Computed values

- Be/Sn co-substituted GaN in the layered hexagonal phase, kept flat, with cation-site fractions of 12.5% and 12.5%, respectively, fully relaxed, single Ga36Be6Sn6N48 SQS: LDA (remark: the same calculation in HSE06 missed its lab check) calculated electronic band gap (counting any defect levels) 0.7 eV
- anion-site Se-doped P21/c monoclinic HfO2 at 1.56% of anion sites, fully relaxed Hf32O63Se supercell: HSE06 (remark: not checked against measurements) calculated electronic band gap (counting any defect levels) 4.3 eV
- rock-salt MgO with 2 Ga and 2 Li on Mg sites in a 16-formula-unit supercell, stress-free P4/mmm cell, most stable atomic arrangement found: DD-PBE0 on r²SCAN+rVV10 geometries (remark: not checked against measurements) calculated electronic band gap 7.2 eV
- Hf0.75Zr0.25O2:Ge (3.12 cat%) in the monoclinic P21/c phase, fully relaxed, single Hf23Zr8GeO64 SQS: r²SCAN+rVV10 (remark: not checked against measurements) calculated electronic band gap (counting any defect levels) 4.2 eV
- tetragonal (P42/nmc) ZrO2 with Y on 12.5% of the cation sites, Ge on 6.25% of the cation sites and compensating vacancies on 3.12% of the O sites, stress-free, one quasi-random Zr26Y4Ge2O62 cell: HSE06 on r²SCAN+rVV10 geometries (remark: not checked against measurements) calculated electronic band gap (counting any defect levels) 5.6 eV
- cation-codoped polar orthorhombic HfO2 containing Al (3.12% of cation sites) and P (3.12% of cation sites), stress-free, single Hf30AlPO64 special quasirandom structure, collective polarization reversal through the nonpolar tetragonal intermediate: HSE06 on r²SCAN+rVV10 geometries (remark: a more distorted form of the stress-free polar phase is lower; the tetragonal structure is distorted) calculated electronic band gap (at the transition state) 5.5 eV
- polar orthorhombic (Pca21) Hf0.5Zr0.5O2 with Y on 3.12% of the cation sites and F on 1.56% of the anion sites, stress-free, one quasi-random Zr16Hf15YO63F cell: HSE06 (remark: not checked against measurements) calculated electronic band gap (counting any defect levels) 5.7 eV
- Hf0.75Zr0.25O2 in the orthorhombic Pbcn structure with 6.25% Ga on the cation sublattice and 1.56% charge-compensating vacancies on the O sublattice, fully relaxed, single Hf23Zr7Ga2O63 SQS: HSE06 on r²SCAN+rVV10 geometries (remark: not checked against measurements) calculated electronic band gap (counting any defect levels) 5.3 eV
- lanthanum-doped ZrO2 in the polar Pca2_1 phase, La on 6.25% of cation sites with compensating V_O on 1.56% of O sites, polar-phase (001) in-plane lattice, ε∥ = 0%, this phase in its lowest-energy epitaxial orientation, single quasirandom Zr30La2O63 supercell: HSE06 on r²SCAN+rVV10 geometries (remark: not checked against measurements) calculated electronic band gap (counting any defect levels) 4.9 eV
- oxygen-deficient monoclinic HfO2 (P21/c) with La at a cation fraction of 12.5%, compensating vacancies at 3.12% of the oxygen positions and plane-by-plane dopant filling of contiguous cation planes normal to the polar cell's b axis, fully relaxed Hf28La4O62 supercell: HSE06 on r²SCAN+rVV10 geometries (remark: not checked against measurements) calculated electronic band gap (counting any defect levels) 4.9 eV
- polar orthorhombic (Pca21) HfO2 with Sc on 12.5% of the cation sites and compensating vacancies on 3.12% of the O sites, clamped to the polar phase's (001) plane at +2% biaxial strain, in its own lowest orientation, one quasi-random Hf28Sc4O62 cell: HSE06 on r²SCAN+rVV10 geometries (remark: not checked against measurements) calculated electronic band gap (counting any defect levels) 5.5 eV